First-principles data

When a neutral gallium antisite on the silver site (GaAg) in Ag3Bi3GaS8 (R-3m, no. 166) (30-atom simulation cell) is calculated with GGA-PBEsol, the density of states N(E) averaged over approximately E_F ± 0.4 eV is 0.138 states/eV per atom.
We ran r²SCAN on NiZn3Zr4(110) (P4/mmm, no. 123) (11.5 Å slab) and found that its mean nearest-neighbour distance is 2.759 Å, its separation of the film's two opposite outermost atomic planes is 9.408 Å and its shortest interatomic contact is 2.542 Å.
When Ag3In(100) (Pmmn, no. 59) (9.4 Å slab) is calculated with PET-OMat-S (machine-learned potential), the specific surface energy is 0.63 J/m^2.
When ordered Cs0.25Rb0.75Se3 (P1, no. 1) is calculated with GGA-PBEsol (remark: doubtful: it relaxed to a cell whose proportions differ from the given one's by over 8%), the E_form is -0.50 eV atom⁻¹.
We ran BEEF-vdW on the neutral platinum self-interstitial (Pt_i) in Ba2Pt3 (C2/c, no. 15) (30-atom supercell, Ba-rich conditions) (remark: doubtful: it includes the strain energy of another functional's geometry) and found that its ΔE_f is 2.91 eV.
When BaSr11Ti2O16 (Pmmm) is calculated with r²SCAN, the computed largest gap near E_F is 3.320 eV and the computed energy gap between occupied and unoccupied states is 3.320 eV.
When a substitutional silver impurity at the zinc site (AgZn) (site 3 of 4) in BeS3Te2Zn4 (R3m, no. 160) (25% Ag doping) is calculated with mTASK (remark: doubtful), the cell spin magnetic moment is 0.391 μB and the largest local magnetic moment (spin contribution) is 0.228 μB.
When a neutral Pd vacancy in MgLa2Pd2 (P4/mbm) (30-atom cell) is calculated with HSE12s, the density of states N(E) averaged over approximately E_F ± 0.4 eV is 0.621 states/eV per atom.
We ran GGA-PBEsol on AlC2Nb(11-20) (R-3m, no. 166) (9.3 Å slab) and found that its specific surface energy is 2.92 J/m^2.
We ran HSE06 on Al4CuNiRu2(100) (I4mm, no. 107) (6.0 Å slab) and found that its computed E_g is 0.00 eV.
When a substitutional nickel impurity at the platinum site (NiPt) in CuPt2Y (P4/mmm, no. 123) (1/16 substitution) is calculated with HSE06, the density of states N(E) averaged over approximately E_F ± 0.4 eV is 0.136 states/eV per atom.
We ran MACE-MPA-0 (machine-learned potential) on a neutral Sn-on-Te antisite (site 1 of 3) in Sn4GeTe5 (C2/m) (30-atom cell, from the pure elements) and found that its ΔE_f is 1.10 eV.
We ran GGA-PBEsol on a substitutional silicon impurity at the germanium site (SiGe) (next to 4 Ge and 4 Sn) in ordered Sn0.6Ge0.4 (Cm, no. 8) (25% Si doping) and found that its a-axis lattice constant is 10.93 Å, its b is 5.242 Å, its cell length c is 8.437 Å, its average bond length at the dopant site (8 nearest neighbors) is 2.900 Å and its relative change in volume per atom is -1.254 %.
We ran r²SCAN on Co4Ge2Hf2Si2Ta (Imm2, no. 44) and found that its computed E_g is 0.00 eV.
When a substitutional tellurium impurity at the selenium site (TeSe) in CuGa2LiSe4 (I-42m, no. 121) (2.78% Te doping) is calculated with HSE06, the a-axis lattice constant is 5.558 Å, the cell length c is 11.75 Å, the average bond length at the dopant site (4 nearest neighbors) is 2.601 Å and the relative change in volume per atom is 0.675 %.
When a substitutional arsenic impurity at the phosphorus site (AsP) (site 4 of 4) in P4Zr7 (P-1, no. 2) (1/16 substitution) is calculated with WC (remark: doubtful: it includes the strain energy of another functional's geometry), the substitutional energy is 0.60 eV.